Relaxed structures from a DFT study of Cu substituting for Co at the coincidence interface of B20 CoSi(001) with O-terminated α-quartz SiO2(0001)

They can include metastable forms and reference structures, such as a clean host or a free molecule. Learned potentials proposed many of the starting structures, and made any amorphous part.

A periodic cell (Co80CuO84Si116), relaxed in r2SCAN with the first 53 atoms held:
281
Lattice="8.7644 0 0 -4.3822 17.5288 0 0.4487 0.4788 22.386" pbc="T T T"
Si 4.961 2.106 0.055
Si 5.24 7.024 0.192
Co 1.742 8.999 0.379
Si 0.798 11.449 0.407
Si 0.875 2.585 0.453
Si -3.545 15.672 0.505
Si 0.904 15.664 0.513
Co 1.72 0.313 0.612
Co 6.08 4.742 0.554
Co 1.71 4.808 0.555
Si 0.775 6.864 0.585
Co 6.117 9.206 0.722
Co 1.696 13.531 0.729
Co 6.09 0.322 0.773
Co -2.66 13.545 0.801
Si -0.496 4.602 1.247
Si 8.269 0.207 1.279
Si -0.508 8.976 1.32
Si 3.877 13.313 1.329
Si 3.868 0.141 1.441
Co 3.057 2.437 1.383
Si 3.843 4.599 1.356
Co -1.408 6.84 1.446
Co 3.075 6.915 1.446
Si 3.875 9.056 1.356
Co -1.292 11.284 1.366
Si -0.504 13.457 1.439
Co 7.423 2.461 1.516
Co 2.893 11.208 1.535
Co -1.381 15.606 1.588
Co 3.031 15.618 1.562
Si 5.923 9.866 20.24
Si 1.779 1.91 20.289
Si 1.935 6.838 20.293
Si 1.665 12.05 20.29
Si -2.712 14.77 20.303
Si 1.408 17.558 20.334
Si 5.902 5.007 20.362
O 5.599 11.293 20.96
O 2.257 5.487 21.055
O 2.32 0.68 21.152
O 5.605 1.396 21.216
O 0.958 2.953 21.24
O -2.026 13.551 21.185
O 5.63 6.295 21.336
O 5.339 15.816 21.296
O 1.158 16.252 21.252
O 1.503 8 21.426
O 6.083 8.739 21.401
O 1.635 10.843 21.438
O 1.351 13.187 21.415
O 6.093 3.86 21.544
Si -2.283 12.115 22.076
Co 0.839 1.569 2.687
Co 5.193 1.593 2.735
Si 1.708 3.8 2.693
Si 6.037 3.796 2.655
Co 0.838 5.942 2.713
Co 5.183 5.952 2.689
Si 1.687 8.199 2.694
Si 6.037 8.172 2.73
Co 0.754 10.285 2.696
Co 5.195 10.338 2.792
Si -2.735 12.513 2.778
Si 1.66 12.565 2.792
Co 0.806 14.725 2.84
Co 5.154 14.71 2.782
Si -2.721 16.945 2.782
Si 1.69 16.942 2.81
Si -1.333 5.951 3.528
Si 3.064 5.976 3.544
Si -1.357 10.355 3.545
Si 3.054 1.591 3.555
Si 7.447 1.591 3.567
Co -0.406 3.73 3.599
Co 3.935 3.719 3.606
Co -0.445 8.096 3.62
Co 3.937 8.117 3.64
Si 3.041 10.355 3.587
Si -1.35 14.733 3.644
Si 3.042 14.731 3.632
Co -0.461 12.481 3.672
Co 3.913 12.481 3.687
Co -0.447 16.875 3.694
Co 3.946 16.885 3.673
Co 1.742 0.278 4.934
Co 6.142 0.264 4.941
Si 5.27 2.405 4.933
Co 1.76 4.634 4.884
Co 6.127 4.627 4.868
Si 0.878 6.777 4.93
Si 5.25 6.764 4.925
Co 1.729 9.031 4.889
Co 6.096 9.023 4.9
Co -2.66 13.411 4.946
Si 0.878 2.405 4.952
Si 0.853 11.164 4.964
Si 5.24 11.174 4.993
Co 1.731 13.4 4.968
Si -3.532 15.561 5.011
Si 0.869 15.563 5.027
Si -0.497 4.598 5.73
Si 3.893 4.575 5.749
Si -0.533 8.982 5.741
Si 3.872 0.214 5.814
Si 8.261 0.21 5.819
Co 3.025 2.44 5.827
Co 7.407 2.458 5.798
Co -1.381 6.819 5.769
Co 3.015 6.825 5.805
Si 3.864 8.978 5.772
Co -1.386 11.223 5.842
Si -0.513 13.368 5.809
Si 3.863 13.36 5.826
Co 2.967 11.226 5.853
Co -1.391 15.634 5.861
Co 3.003 15.62 5.874
Co 0.782 1.538 7.111
Co 5.232 1.516 7.059
Si 1.705 3.739 7.14
Co 0.84 5.902 7.072
Co 5.195 5.902 7.073
Si 1.693 8.13 7.137
Si 6.056 8.152 7.096
Co 0.811 10.245 7.067
Co 5.16 10.295 7.115
Co 0.819 14.687 7.128
Si 6.1 3.725 7.187
Si -2.729 12.547 7.202
Co 5.151 14.717 7.154
Si -2.716 16.925 7.223
Si 1.646 12.492 7.348
Si 1.702 16.94 7.278
Si 3.035 5.947 7.931
Si -1.293 5.997 7.918
Co -0.45 8.093 7.932
Si 2.993 10.296 7.933
Si -1.362 14.675 7.886
Si 7.397 1.524 7.957
Si 3.175 1.551 7.981
Co 3.954 3.706 7.97
Co -0.419 3.786 7.957
Co 3.898 8.077 8.042
Si -1.249 10.423 8.025
Co 3.897 12.49 8.019
Co -0.539 12.576 8.027
Si 2.945 14.675 7.956
Co -0.427 16.852 8.107
Co 3.906 16.91 8.144
Co 1.757 0.42 9.228
Co 6.181 4.741 9.216
Co 6.143 9.065 9.173
Co 1.733 4.624 9.302
Si 5.337 6.843 9.316
Co -2.733 13.399 9.344
Si 0.838 6.803 9.414
Co 1.768 8.921 9.386
Co 0.679 11.107 9.444
Si 5.241 11.135 9.447
Co 1.678 16.015 9.438
Si 0.647 2.39 9.492
Co 5.405 0.851 9.574
Co 1.855 13.348 9.589
Si -2.741 15.727 9.718
Co 7.126 2.663 9.813
Co 3.926 14.997 9.844
Si 4.072 4.779 9.911
Co -0.53 14.946 9.918
Si -0.495 9.124 9.986
Co 2.923 11.093 9.972
Cu 2.992 2.516 10.119
Co -1.302 7.002 10.129
Si 4.017 9.051 10.143
Si -0.491 4.726 10.171
Co 2.978 6.706 10.227
Si 3.143 17.603 10.202
Si -0.817 12.62 10.367
Si -0.807 17.327 10.449
Si 4.058 12.928 10.583
Si 1.685 14.753 11.28
Si 5.683 2.103 11.392
Si 1.89 5.143 11.431
Si 1.585 10.018 11.406
O 4.038 8.085 11.572
O 3.781 17.685 11.736
O 0.2 4.958 11.897
O -1.175 12.208 11.941
O 4.266 2.779 11.967
O 7.133 6.822 11.99
O 0.182 14.949 12.018
O -1.094 17.163 12.098
O 0.122 9.97 12.206
O 4.283 12.754 12.212
O 2.572 14.728 12.66
O 6.496 1.859 12.805
O 2.532 4.529 12.793
O 2.479 9.731 12.768
Si -0.699 5.987 12.938
Si -0.564 11.193 13.044
Si 7.859 0.998 13.095
Si 3.603 8.616 13.071
Si -0.451 16.039 13.077
Si 3.645 3.479 13.316
Si 3.663 13.738 13.331
O 0.337 1.937 13.56
O 0.45 6.832 13.694
O 4.839 9.291 13.817
O 0.523 12.02 13.903
O 4.815 14.659 13.944
O 7.331 4.993 13.973
O 2.999 7.415 13.964
O -1.61 10.466 14.009
O 0.652 16.786 13.966
O 4.773 4.273 14.114
O -1.434 15.227 14.053
O 2.904 2.349 14.179
O 3.153 17.528 14.321
O 2.989 12.834 14.477
Si 1.425 2.037 14.771
Si 1.629 7.067 14.768
Si 6.029 9.665 14.828
Si -2.67 14.64 14.906
Si 6.125 4.565 14.951
Si 1.618 12.243 15.071
Si 1.793 17.075 15.065
O 1.484 0.612 15.502
O 6.569 8.3 15.519
O -2.397 13.143 15.469
O 1.858 5.736 15.633
O 6.54 3.219 15.73
O 1.216 8.298 15.724
O 1.072 3.216 15.82
O 1.974 10.834 15.757
O 2.118 15.713 15.858
O 5.664 0.727 16.049
O 5.826 5.777 15.971
O 5.519 10.667 15.987
O 1.04 13.298 16.157
O -2.988 15.571 16.172
Si 6.114 7.216 16.642
Si 1.481 9.59 16.646
Si 5.876 12.11 16.624
Si 1.434 4.555 16.654
Si -3.02 17.085 16.711
Si 6.012 2.122 16.8
Si 1.48 14.668 16.911
O 4.737 7.709 17.329
O 4.518 12.617 17.331
O 0.097 9.998 17.369
O 4.697 2.7 17.525
O 0.1 4.961 17.471
O 4.344 17.264 17.499
O 2.691 4.374 17.647
O 0.165 15.335 17.552
O -1.713 17.27 17.636
O 7.29 7.066 17.744
O 2.627 9.276 17.729
O -1.689 11.941 17.708
O 7.196 1.883 17.865
O 2.606 14.336 18.023
Si 3.822 8.458 18.426
Si -0.635 10.954 18.438
Si 3.781 3.574 18.53
Si -0.534 6.002 18.535
Si -0.675 16.368 18.479
Si 8.164 0.805 18.585
Si 3.78 13.362 18.555
O 0.703 1.549 19.133
O 0.341 17.44 19.132
O 4.731 9.521 19.234
O 0.463 11.842 19.235
O 4.743 4.628 19.328
O 0.655 6.784 19.28
O 4.904 14.187 19.343
O 3.206 7.392 19.454
O -1.43 9.997 19.472
O 3.058 12.258 19.516
O -1.505 15.44 19.496
O 3.048 2.629 19.58
O 7.296 5.195 19.586
O 2.91 17.577 19.719

A periodic cell (Co80CuO84Si116), relaxed in r2SCAN with the first 53 atoms held:
281
Lattice="8.7644 0 0 -4.3822 17.5288 0 0.4487 0.4788 22.386" pbc="T T T"
Si 4.961 2.106 0.055
Si 5.24 7.024 0.192
Co 1.742 8.999 0.379
Si 0.798 11.449 0.407
Si 0.875 2.585 0.453
Si -3.545 15.672 0.505
Si 0.904 15.664 0.513
Co 1.72 0.313 0.612
Co 6.08 4.742 0.554
Co 1.71 4.808 0.555
Si 0.775 6.864 0.585
Co 6.117 9.206 0.722
Co 1.696 13.531 0.729
Co 6.09 0.322 0.773
Co -2.66 13.545 0.801
Si -0.496 4.602 1.247
Si 8.269 0.207 1.279
Si -0.508 8.976 1.32
Si 3.877 13.313 1.329
Si 3.868 0.141 1.441
Co 3.057 2.437 1.383
Si 3.843 4.599 1.356
Co -1.408 6.84 1.446
Co 3.075 6.915 1.446
Si 3.875 9.056 1.356
Co -1.292 11.284 1.366
Si -0.504 13.457 1.439
Co 7.423 2.461 1.516
Co 2.893 11.208 1.535
Co -1.381 15.606 1.588
Co 3.031 15.618 1.562
Si 5.923 9.866 20.24
Si 1.779 1.91 20.289
Si 1.935 6.838 20.293
Si 1.665 12.05 20.29
Si -2.712 14.77 20.303
Si 1.408 17.558 20.334
Si 5.902 5.007 20.362
O 5.599 11.293 20.96
O 2.257 5.487 21.055
O 2.32 0.68 21.152
O 5.605 1.396 21.216
O 0.958 2.953 21.24
O -2.026 13.551 21.185
O 5.63 6.295 21.336
O 5.339 15.816 21.296
O 1.158 16.252 21.252
O 1.503 8 21.426
O 6.083 8.739 21.401
O 1.635 10.843 21.438
O 1.351 13.187 21.415
O 6.093 3.86 21.544
Si -2.283 12.115 22.076
Co 0.836 1.568 2.686
Co 5.191 1.591 2.736
Si 1.707 3.799 2.689
Si 6.035 3.794 2.653
Co 0.837 5.943 2.709
Co 5.183 5.954 2.685
Si 1.687 8.2 2.692
Si 6.038 8.174 2.728
Co 0.754 10.286 2.695
Co 5.196 10.339 2.791
Si -2.735 12.514 2.778
Si 1.66 12.566 2.793
Co 0.805 14.726 2.841
Co 5.151 14.711 2.784
Si -2.723 16.946 2.783
Si 1.688 16.942 2.814
Si -1.332 5.951 3.525
Si 3.064 5.977 3.54
Si -1.357 10.355 3.543
Si 3.053 1.591 3.559
Si 7.443 1.591 3.57
Co -0.406 3.727 3.596
Co 3.934 3.716 3.603
Co -0.445 8.097 3.617
Co 3.938 8.118 3.636
Si 3.042 10.356 3.586
Si -1.351 14.735 3.644
Si 3.038 14.734 3.637
Co -0.462 12.482 3.671
Co 3.912 12.483 3.687
Co -0.449 16.878 3.697
Co 3.942 16.887 3.678
Co 1.739 0.281 4.935
Co 6.134 0.266 4.947
Si 5.261 2.402 4.941
Co 1.757 4.635 4.873
Co 6.129 4.628 4.858
Si 0.879 6.778 4.925
Si 5.253 6.765 4.918
Co 1.729 9.03 4.886
Co 6.098 9.023 4.898
Co -2.66 13.413 4.948
Si 0.875 2.404 4.951
Si 0.852 11.162 4.965
Si 5.239 11.174 4.99
Co 1.724 13.4 4.972
Si -3.539 15.565 5.01
Si 0.864 15.566 5.035
Si -0.498 4.595 5.726
Si 3.89 4.581 5.735
Si -0.531 8.979 5.738
Si 3.866 0.222 5.834
Si 8.243 0.211 5.832
Co 3.021 2.433 5.834
Co 7.4 2.457 5.804
Co -1.378 6.818 5.765
Co 3.016 6.827 5.797
Si 3.866 8.975 5.768
Co -1.386 11.221 5.842
Si -0.509 13.363 5.808
Si 3.856 13.359 5.824
Co 2.965 11.222 5.851
Co -1.39 15.646 5.854
Co 2.984 15.624 5.883
Co 0.774 1.546 7.098
Co 5.215 1.517 7.069
Si 1.7 3.743 7.12
Co 0.837 5.903 7.063
Co 5.208 5.904 7.059
Si 1.694 8.123 7.137
Si 6.056 8.14 7.096
Co 0.813 10.238 7.068
Co 5.164 10.288 7.113
Co 0.801 14.686 7.148
Co 5.154 14.717 7.14
Si 6.1 3.727 7.172
Si -2.733 12.542 7.201
Si -2.707 16.956 7.202
Si 1.663 16.944 7.318
Si 1.642 12.479 7.365
Si -1.396 14.67 7.846
Co 3.956 3.747 7.918
Co -0.411 3.774 7.95
Si 3.055 5.946 7.926
Si -1.292 5.987 7.917
Co -0.453 8.088 7.933
Si 2.992 10.28 7.925
Si 2.947 14.668 7.944
Si 7.407 1.531 7.991
Co 3.903 8.068 8.04
Si -1.254 10.399 8.005
Co 3.896 12.476 8.007
Co -0.541 12.575 8.035
Si 3.184 1.606 8.069
Co 3.92 16.892 8.133
Co -0.48 16.829 8.208
Co 1.71 0.412 9.221
Co 6.185 4.719 9.201
Co 6.133 9.047 9.172
Co 1.722 4.653 9.257
Si 5.315 6.796 9.325
Si 0.839 6.801 9.418
Co 1.766 8.911 9.388
Si 5.214 11.112 9.43
Co -2.726 13.403 9.36
Co 1.731 16.003 9.437
Si 0.8 2.461 9.512
Co 0.635 11.077 9.472
Si -2.865 15.753 9.538
Co 5.471 0.843 9.588
Co 1.899 13.345 9.575
Co 7.222 2.659 9.86
Si 4.053 4.68 9.921
Cu -0.388 14.64 9.857
Co 3.891 14.949 9.852
Si -0.503 9.103 9.99
Co 2.906 11.08 9.961
Co 3.1 2.529 10.108
Co -1.31 6.986 10.13
Si 4.007 9.028 10.142
Si -0.485 4.727 10.166
Co 2.995 6.682 10.217
Si 3.181 17.551 10.214
Si -1.014 12.342 10.369
Si -0.858 17.708 10.478
Si 4.051 12.895 10.605
Si 1.752 14.751 11.295
Si 5.7 2.126 11.382
Si 1.921 5.102 11.41
Si 1.598 10.011 11.421
O 4.047 8.072 11.575
O 3.834 17.694 11.735
O 0.23 4.947 11.886
O 4.267 2.726 12.001
O 7.146 6.793 11.99
O -1.269 12.09 11.986
O 0.249 14.946 12.02
O -1.118 17.114 12.014
O 4.292 12.716 12.23
O 0.155 9.932 12.251
O 2.62 14.721 12.683
O 6.537 1.884 12.786
O 2.55 4.514 12.789
O 2.521 9.744 12.769
Si -0.667 5.973 12.935
Si -0.431 16.042 13.025
Si 7.885 1.009 13.088
Si 3.634 8.619 13.074
Si -0.545 11.143 13.087
Si 3.66 3.47 13.33
Si 3.696 13.716 13.35
O 0.363 1.941 13.565
O 0.482 6.832 13.674
O 4.888 9.291 13.799
O 0.543 12.038 13.875
O 4.856 14.634 13.943
O 0.642 16.85 13.905
O 7.369 4.994 13.99
O 3.026 7.43 13.983
O -1.403 15.235 14.024
O 4.804 4.275 14.094
O -1.532 10.418 14.107
O 2.922 2.361 14.222
O 3.151 17.54 14.309
O 3.01 12.826 14.5
Si 1.434 2.041 14.789
Si 1.646 7.066 14.765
Si 6.148 4.557 14.948
Si 6.044 9.647 14.857
Si -2.623 14.635 14.896
Si 1.775 17.091 15.029
Si 1.622 12.243 15.065
O 1.483 0.613 15.512
O 6.558 8.278 15.547
O -2.358 13.137 15.47
O 1.868 5.729 15.625
O 6.55 3.207 15.723
O 1.216 8.285 15.728
O 1.954 10.826 15.745
O 1.065 3.215 15.835
O 2.074 15.714 15.809
O 5.65 0.728 16.033
O 5.833 5.754 15.983
O 5.508 10.667 15.989
O 1.035 13.295 16.149
O -2.948 15.568 16.159
Si 1.478 9.582 16.644
Si 5.888 12.109 16.62
Si 1.438 4.558 16.656
Si 6.104 7.192 16.662
Si -3.008 17.076 16.712
Si 6.015 2.113 16.793
Si 1.476 14.673 16.889
O 4.722 7.685 17.336
O 4.533 12.628 17.324
O 0.098 9.982 17.378
O 4.708 2.7 17.528
O 0.106 4.97 17.471
O 4.358 17.238 17.508
O 2.697 4.375 17.646
O 0.169 15.331 17.555
O -1.705 17.271 17.64
O 2.633 9.281 17.722
O -1.684 11.931 17.708
O 7.203 1.857 17.849
O 7.274 7.055 17.77
O 2.623 14.352 17.984
Si 3.82 8.457 18.426
Si -0.633 10.946 18.442
Si 3.786 3.573 18.529
Si -0.534 5.997 18.544
Si 3.781 13.373 18.541
Si -0.67 16.365 18.48
Si 8.171 0.789 18.583
O 0.703 1.544 19.133
O 0.344 17.439 19.131
O 4.736 9.52 19.228
O 0.463 11.837 19.236
O 4.744 4.63 19.327
O 0.654 6.786 19.285
O 4.901 14.193 19.342
O 3.204 7.399 19.459
O -1.428 9.993 19.478
O 3.049 12.275 19.501
O -1.503 15.438 19.497
O 3.048 2.629 19.578
O 7.303 5.181 19.595
O 2.912 17.573 19.721

A periodic cell (Co80CuO84Si116), relaxed in r2SCAN with the first 53 atoms held:
281
Lattice="8.7644 0 0 -4.3822 17.5288 0 0.4487 0.4788 22.386" pbc="T T T"
Si 4.961 2.106 0.055
Si 5.24 7.024 0.192
Co 1.742 8.999 0.379
Si 0.798 11.449 0.407
Si 0.875 2.585 0.453
Si -3.545 15.672 0.505
Si 0.904 15.664 0.513
Co 1.72 0.313 0.612
Co 6.08 4.742 0.554
Co 1.71 4.808 0.555
Si 0.775 6.864 0.585
Co 6.117 9.206 0.722
Co 1.696 13.531 0.729
Co 6.09 0.322 0.773
Co -2.66 13.545 0.801
Si -0.496 4.602 1.247
Si 8.269 0.207 1.279
Si -0.508 8.976 1.32
Si 3.877 13.313 1.329
Si 3.868 0.141 1.441
Co 3.057 2.437 1.383
Si 3.843 4.599 1.356
Co -1.408 6.84 1.446
Co 3.075 6.915 1.446
Si 3.875 9.056 1.356
Co -1.292 11.284 1.366
Si -0.504 13.457 1.439
Co 7.423 2.461 1.516
Co 2.893 11.208 1.535
Co -1.381 15.606 1.588
Co 3.031 15.618 1.562
Si 5.923 9.866 20.24
Si 1.779 1.91 20.289
Si 1.935 6.838 20.293
Si 1.665 12.05 20.29
Si -2.712 14.77 20.303
Si 1.408 17.558 20.334
Si 5.902 5.007 20.362
O 5.599 11.293 20.96
O 2.257 5.487 21.055
O 2.32 0.68 21.152
O 5.605 1.396 21.216
O 0.958 2.953 21.24
O -2.026 13.551 21.185
O 5.63 6.295 21.336
O 5.339 15.816 21.296
O 1.158 16.252 21.252
O 1.503 8 21.426
O 6.083 8.739 21.401
O 1.635 10.843 21.438
O 1.351 13.187 21.415
O 6.093 3.86 21.544
Si -2.283 12.115 22.076
Co 0.839 1.568 2.691
Co 5.194 1.592 2.741
Si 1.708 3.799 2.694
Si 6.038 3.794 2.658
Co 0.84 5.942 2.712
Co 5.185 5.953 2.686
Si 1.688 8.2 2.692
Si 6.04 8.173 2.727
Co 0.756 10.286 2.693
Co 5.197 10.34 2.788
Si -2.734 12.515 2.776
Si 1.66 12.567 2.791
Co 0.806 14.727 2.839
Co 5.153 14.713 2.782
Si -2.72 16.948 2.786
Si 1.69 16.944 2.813
Si -1.328 5.948 3.526
Si 3.065 5.976 3.543
Si -1.355 10.357 3.541
Si 3.056 1.593 3.563
Si 7.447 1.595 3.574
Co -0.404 3.725 3.605
Co 3.937 3.718 3.607
Co -0.442 8.097 3.616
Co 3.939 8.119 3.634
Si 3.044 10.355 3.584
Si -1.349 14.737 3.644
Si 3.042 14.736 3.633
Co -0.46 12.483 3.67
Co 3.913 12.482 3.683
Co -0.448 16.879 3.699
Co 3.946 16.889 3.679
Co 1.74 0.279 4.944
Co 6.144 0.267 4.945
Si 5.27 2.406 4.947
Co 1.755 4.633 4.884
Co 6.139 4.627 4.869
Si 0.882 6.777 4.927
Si 5.259 6.768 4.912
Co 1.732 9.032 4.885
Co 6.102 9.025 4.894
Co -2.661 13.412 4.941
Si 0.882 2.403 4.961
Si 0.856 11.166 4.959
Si 5.243 11.176 4.987
Co 1.732 13.402 4.965
Si -3.533 15.564 5.011
Si 0.869 15.567 5.026
Si -0.492 4.589 5.747
Si 3.897 4.585 5.737
Si -0.528 8.987 5.734
Si 3.87 0.22 5.833
Si 8.255 0.214 5.833
Co 3.029 2.435 5.842
Co 7.414 2.461 5.83
Co -1.37 6.822 5.76
Co 3.019 6.832 5.797
Si 3.87 8.98 5.766
Co -1.383 11.226 5.839
Co 2.969 11.226 5.848
Si -0.515 13.37 5.806
Si 3.866 13.358 5.818
Co -1.39 15.637 5.861
Co 3 15.623 5.878
Co 5.214 5.921 7.048
Co 0.789 1.545 7.125
Co 5.235 1.518 7.07
Si 1.705 3.753 7.12
Co 0.832 5.899 7.074
Si 1.702 8.131 7.132
Si 6.064 8.158 7.091
Co 0.817 10.245 7.061
Co 5.165 10.295 7.108
Co 0.818 14.684 7.122
Co 5.149 14.715 7.148
Si 6.107 3.741 7.184
Si -2.728 12.547 7.196
Si -2.714 16.924 7.216
Si 1.642 12.486 7.343
Si 1.69 16.941 7.292
Co 3.975 3.767 7.927
Si -1.29 6.023 7.898
Si 3.071 5.959 7.927
Co -0.44 8.11 7.926
Si 3 10.297 7.927
Si 2.943 14.642 7.939
Si -1.37 14.678 7.882
Si 7.4 1.512 8.015
Co 3.909 8.079 8.037
Si -1.244 10.427 8.019
Co 3.898 12.484 8.011
Co -0.543 12.583 8.026
Si 3.222 1.597 8.064
Co -0.408 3.71 8.072
Co -0.421 16.846 8.144
Co 3.898 16.899 8.143
Co 1.759 0.361 9.214
Co 6.196 4.804 9.196
Co 6.146 9.068 9.167
Co 1.756 4.675 9.264
Si 5.318 6.837 9.332
Co -2.749 13.384 9.343
Si 1.06 2.463 9.39
Si 0.862 6.849 9.417
Co 1.782 8.93 9.376
Co 0.684 11.104 9.435
Si 5.242 11.128 9.443
Co 1.637 15.888 9.399
Co 5.563 0.787 9.621
Co 1.873 13.294 9.613
Si -2.745 15.699 9.739
Co 3.919 14.969 9.832
Cu 7.053 2.763 9.942
Si 4.082 4.699 9.941
Co -0.554 14.887 9.919
Si -0.491 9.148 9.988
Co 2.93 11.079 9.978
Co 3.217 2.53 10.096
Si -0.477 4.87 10.131
Co -1.299 7.041 10.12
Si 4.027 9.046 10.144
Co 3.002 6.697 10.236
Si 3.157 17.253 10.283
Si -0.828 12.602 10.364
Si -0.798 17.46 10.431
Si 4.066 12.9 10.604
Si 1.668 14.692 11.285
Si 5.569 1.905 11.441
Si 1.924 5.119 11.412
Si 1.605 10.011 11.407
O 4.044 8.069 11.57
O 3.832 17.685 11.732
O 0.2 4.944 11.848
O -1.185 12.186 11.938
O 4.192 2.603 12.041
O 7.149 6.833 11.99
O 0.162 14.943 11.997
O -1.09 17.172 12.065
O 0.129 9.959 12.188
O 4.302 12.755 12.233
O 2.537 14.688 12.678
O 6.528 1.849 12.777
O 2.513 4.463 12.779
O 2.474 9.697 12.779
Si -0.686 5.974 12.919
Si -0.559 11.175 13.035
Si -0.466 16.041 13.047
Si 7.88 0.978 13.095
Si 3.61 8.593 13.072
Si 3.622 3.432 13.34
Si 3.655 13.725 13.347
O 0.344 1.924 13.573
O 0.477 6.797 13.676
O 4.846 9.279 13.809
O 0.529 12.008 13.889
O 0.641 16.787 13.937
O 7.344 4.974 13.951
O 3.019 7.388 13.972
O -1.595 10.442 14.007
O 4.785 14.67 13.964
O -1.461 15.243 14.024
O 4.789 4.25 14.057
O 2.897 2.357 14.28
O 3.143 17.507 14.308
O 2.994 12.808 14.491
Si 1.402 2.025 14.814
Si 1.642 7.038 14.764
Si 6.034 9.652 14.821
Si 6.126 4.551 14.92
Si -2.677 14.637 14.898
Si 1.776 17.061 15.049
Si 1.613 12.222 15.068
O -2.398 13.134 15.447
O 1.449 0.59 15.519
O 6.569 8.288 15.516
O 1.86 5.7 15.625
O 6.527 3.206 15.709
O 1.22 8.265 15.723
O 1.959 10.809 15.749
O 2.094 15.696 15.837
O 1.021 3.195 15.857
O 5.821 5.766 15.938
O 5.654 0.717 16.029
O 5.523 10.66 15.974
O 1.032 13.278 16.153
O -2.97 15.549 16.183
Si 6.11 7.197 16.63
Si 1.48 9.563 16.643
Si 5.886 12.102 16.61
Si 1.428 4.538 16.665
Si -3.019 17.06 16.728
Si 6.014 2.108 16.787
Si 1.476 14.651 16.903
O 4.735 7.687 17.324
O 4.535 12.607 17.332
O 0.101 9.969 17.377
O 4.71 2.686 17.532
O 0.106 4.961 17.485
O 4.353 17.224 17.531
O 2.697 4.353 17.64
O 0.169 15.318 17.558
O -1.701 17.262 17.633
O 7.282 7.047 17.735
O 2.635 9.262 17.719
O -1.669 11.931 17.683
O 7.211 1.857 17.832
O 2.618 14.326 18
Si 3.828 8.446 18.422
Si -0.628 10.944 18.432
Si 3.789 3.563 18.53
Si -0.534 6.003 18.541
Si 3.787 13.356 18.549
Si -0.667 16.359 18.479
Si 8.171 0.793 18.587
O 0.705 1.551 19.127
O 0.349 17.434 19.125
O 4.739 9.511 19.227
O 0.468 11.835 19.228
O 4.747 4.625 19.322
O 0.652 6.793 19.282
O 4.906 14.188 19.339
O 3.208 7.387 19.453
O -1.431 10.001 19.471
O 3.058 12.261 19.514
O -1.503 15.439 19.498
O 3.054 2.625 19.583
O 7.299 5.195 19.593
O 2.912 17.584 19.727
